DFT results

G0W0 from r2SCAN + r2SCAN relaxation energies gives a Ru substitutional on Hf in HfO2 (Pca2_1) (remark: less sure for a partly filled d or f shell; the host's gap may be too narrow; not converged with the cell's size; not checked against measurements) a charge-state transition level (-/2-) referenced to the VBM of 4.08 eV and a charge-state transition level (2-/4-) referenced to the VBM of 4.98 eV.